At the transition-state theory on HSE06-D3(BJ)//r²SCAN+rVV10 level, the reaction [C7H5O2]* + MoCl5 → Cl* + [C7H5O2]MoCl4 at a full inhibitor layer of benzoic acid (bound by PhCOOH + OH* → C7H5O2* + H2O; 3.4 per nm²), less one molecule per cell, on non-crystalline SiO2 with 4.1 surface OH groups per square nanometer (1.45 nm² cell, gas at 10 Pa) (remark: not checked against measurements; one patch of a glass that a learned potential made; the slab has a lower form; with estimated vibrations) shows a log10 of the rate constant from the adsorbed state in s⁻¹ at 400 °C of -4.4.